First-principles data

formula	method	remark	result
S hopping along Si⁰-Si³⁺-O at a Si(001)/SiO2 interface, model B (entry 54: Si-Si 2.34 Å, Si-O-Si 153°) at -1.5% strain	HSE06 (VASP, on a learned potential's structure, mesh: 2)	-	activation energy for migration 3.73 eV
B for Si in the film (site 1, with 2 Ti and 4 Si as neighbours) at a contact of amorphous Ti0.50Si0.50 on Si, wide sample 4	r²SCAN	-	volume change on adding the dopant -8.62 Å^3; energy left over after taking out the dopant atom 0.0011 eV; unsigned residual change in volume following dopant removal 0.094 Å^3
Ga for Si in plane 2 (site 1, with 2 Ge and 2 Si as neighbours) at a contact of amorphous Ti0.33(Si,Ge)0.67 on Si0.5Ge0.5, sample 3	HSE06 + spin-orbit coupling	-	dopant segregation energy referenced to the bulk -0.24 eV; shift in the Schottky barrier for electrons 0.497 eV
Mo Σ3(111) GB + C_i (site 1, 2× cell)	LDA (VASP, on a learned potential's structure, mesh ang: 30)	-	segregation energy per point defect -2.45 eV
oxygen on Ir_ML/Os(0001)	the mean of r2SCAN and BEEF-vdW	-	adsorption energy E_ads of O at 1/4 monolayer -1.47 eV; adsorption energy E_ads of the O added between 1/4 and 1/2 ML -1.21 eV; differential Ead of O (θ from 1/2 to 1 ML) -0.26 eV; Δφ(θ = 1/4 ML) 0.50 eV; surface-normal vibrational wavenumber of O at 1/4 ML 491 cm⁻¹; energy to exchange the top two layers with adsorbed oxygen -0.044 eV/atom
O adsorbed on a Zr/Hf/Zr(0001) sandwich structure strained by +2%	the mean of r2SCAN and BEEF-vdW	-	adsorption energy E_ads of O at 1/4 monolayer -6.06 eV; surface-normal vibrational wavenumber of O at 1/4 ML 423 cm⁻¹; energy to exchange the top two layers with adsorbed oxygen -0.016 eV/atom
Al for Ge in plane 1 (site 2, with 3 Ti, 2 Ge and 1 Si as neighbours) at a contact of amorphous Ti0.50(Si,Ge)0.50 on Si0.5Ge0.5, sample 10	r2SCAN (VASP, relaxed, k points: 4)	-	dopant segregation energy referenced to the bulk -0.24 eV; shift in the Schottky barrier for electrons 0.076 eV; volume change on adding the dopant -5.86 Å^3
wide sample 3 of the contact of amorphous Ti0.50(Si,Ge)0.50 on Si0.5Ge0.5 with Ge replaced by S at plane 4, site 6 (1 Ge and 3 Si neighbours)	HSE06 + spin-orbit coupling	-	dopant segregation energy referenced to the bulk -1.02 eV; shift in the Schottky barrier for electrons -0.667 eV
Si hopping along Si¹⁺-Si¹⁺-O at a Si(110)/SiO2 interface, model A (entry 61: Si-Si 2.31 Å, Si-O-Si 150°) at -0.1% strain	HSE06 (VASP, on relaxed structures)	-	formation energy (reference: atom in c-Si) 4.46 eV
As migration along the Si⁰–Si³⁺–O path at the Si(001)/SiO2 interface (model A, entry 5, Si–Si = 2.33 Å, Si–O–Si = 131°)	r2SCAN (CP2K, relaxed, arrangements: 3)	-	reaction energy ΔE for the diffusion step 2.75 eV
(10-11) ruthenium grain boundary containing an interstitial oxygen impurity in cavity 2	r2SCAN (our DFT code, on a learned potential's structure, coarse mesh)	-	segregation energy per point defect -1.37 eV; interfacial energy of the grain boundary -1.06 J/m²
H hopping along Si⁰-Si³⁺-O at a Si(110)/SiO2 interface, model H (entry 52: Si-Si 2.31 Å, Si-O-Si 146°)	r2SCAN (CP2K, relaxed, force limit: 0.02, mesh basis: TZV2P)	-	activation energy for migration 1.14 eV
Sb migration along Si⁴⁺-O-Si⁴⁺ in amorphous SiO2 (model A, across site 1, Si-O-Si angle 119°)	r2SCAN (CP2K, relaxed, force limit: 0.015, mesh: 1, spin orbit: False)	-	activation energy for migration 0.22 eV
Sb for Si in plane 3 (site 1, with 4 Si as neighbours) at a contact of amorphous Ti0.50Si0.50 on Si, sample 17	r2SCAN (VASP, unrelaxed, k points: 4, spin orbit: False)	-	dopant segregation energy referenced to the bulk -0.26 eV; shift in the Schottky barrier for electrons -0.490 eV
O2 on the Re(0001) surface with 1/4 monolayer of preadsorbed oxygen	BEEF-vdW (Quantum ESPRESSO)	may be unconverged	work function of the surface before the arrival of O2 5.45 eV
interfacial O-Si⁴⁺-O hop of Ge in Si(110)/SiO2 (model D, site 25, θ(Si-O-Si) = 141°, 127°)	HSE06	-	reaction energy ΔE for the diffusion step 1.21 eV